Calculated properties

We ran HSE06 on Ni2AuCu (I-4m2) (remark: doubtful: it includes the strain energy of another functional's geometry) and found that its ΔE_f is 0.02 eV atom⁻¹. When Cd4Hg4S5Se2Te (Cm) is calculated with r²SCAN, the ΔE_f is -0.47 eV atom⁻¹. We ran PBEsol on Mn8N (Fm-3m) (remark: doubtful) and found that its ΔE_f is -0.20 eV atom⁻¹. We ran HSE06 on CoMoRu4 (P-6m2) (remark: doubtful: it includes the strain energy of another functional's geometry) and found that its ΔE_f is 0.15 eV atom⁻¹. When CoGeTa (P-43m) is calculated with HSE06 (remark: doubtful: it includes the strain energy of another functional's geometry), the ΔE_f is 0.04 eV atom⁻¹. When S3SeZr2 (Pmn21) is calculated with LDA (remark: doubtful: it includes the strain energy of another functional's geometry), the ΔE_f is -1.58 eV atom⁻¹. When Sc8C2N2SeS3 (C2/m) is calculated with r²SCAN, the ΔE_f is -1.83 eV atom⁻¹. When HfAlC2 (P4/mmm) is calculated with PET-OMat-S (machine-learned potential), the ΔE_f is -0.12 eV atom⁻¹. When Co2NiSi3 (P-3m1) is calculated with OFR2 (remark: doubtful: it includes the strain energy of another functional's geometry), the ΔE_f is -0.34 eV atom⁻¹. When ScMoB2 (Amm2) is calculated with r²SCAN, the ΔE_f is -0.64 eV atom⁻¹. When Mo2Ta5 (C2/m) is calculated with optB88-vdW (remark: doubtful: it includes the strain energy of another functional's geometry), the ΔE_f is -0.13 eV atom⁻¹. When In4Sb2Te9 (C2/m) is calculated with r²SCAN+D3(BJ), the ΔE_f is -0.30 eV atom⁻¹. We ran OFR2 on Zr2PdAl (P4/mmm) (remark: doubtful: it includes the strain energy of another functional's geometry) and found that its ΔE_f is -0.54 eV atom⁻¹. We ran LDA on CaIr2Zn4 (I4/mmm) (remark: doubtful: it includes the strain energy of another functional's geometry) and found that its ΔE_f is -0.31 eV atom⁻¹. When Ba2PSbSn (P21/m) is calculated with LDA, the ΔE_f is -0.89 eV atom⁻¹. When Cu4Mg5Zn (P4/mmm) is calculated with PBEsol, the ΔE_f is -0.07 eV atom⁻¹. We ran PET-OMat-S+D3(BJ) (machine-learned potential) on CsTe2Ti (C2/c) and found that its ΔE_f is -0.80 eV atom⁻¹. We ran WC on CoPt2Cu4 (Immm) (remark: doubtful: it includes the strain energy of another functional's geometry) and found that its ΔE_f is 0.00 eV atom⁻¹. When AgC2O2 (P21/c) is calculated with LDA (remark: doubtful: it includes the strain energy of another functional's geometry), the ΔE_f is -0.35 eV atom⁻¹. When Cd2SSe3Sn (P1) is calculated with r²SCAN, the ΔE_f is -0.61 eV atom⁻¹. When Ba5Cd6 (P-6m2) is calculated with PBEsol, the ΔE_f is -0.27 eV atom⁻¹. When IrCu3 (P4/nmm) is calculated with SG4 (remark: doubtful: it includes the strain energy of another functional's geometry), the ΔE_f is 0.04 eV atom⁻¹. When Cd4S2Te3Zn (Cm) is calculated with PBEsol, the ΔE_f is -0.45 eV atom⁻¹. We ran MACE-MPA-0 (machine-learned potential) on CoFeNi2 (Pm) (remark: doubtful: it relaxed to a cell whose proportions differ from the given one's by over 8%) and found that its ΔE_f is -0.01 eV atom⁻¹.